compound	symmetry	method	result
Cs4Rb2MgV2PoO8	P-3m1	r2SCAN	density 4.10 g/cm³; energy above the convex hull of competing phases 46 meV/atom; cohesive energy per atom 4.49 eV/atom
YAgP2S6	Cc	r2SCAN+U+rVV10	density 3.30 g/cm³; energy above the convex hull of competing phases 5 meV/atom